According to rev-vdW-DF2, one bismuth atom adsorbed on a 1T-phase PtSe2 monolayer (unreacted on the surface) (remark: the same calculation in r2SCAN+rVV10 missed its lab check) has an energy gain on adsorption of an isolated atom, E(slab) + E(free atom) − E(adatom/slab) of 0.86 eV.
At the rev-vdW-DF2 level, a single In adatom on bare InP(110) (unreacted with the surface) (remark: the same calculation in r2SCAN+rVV10 missed its lab check) shows an energy gain on adsorption of an isolated atom, E(slab) + E(free atom) − E(adatom/slab) of 1.98 eV.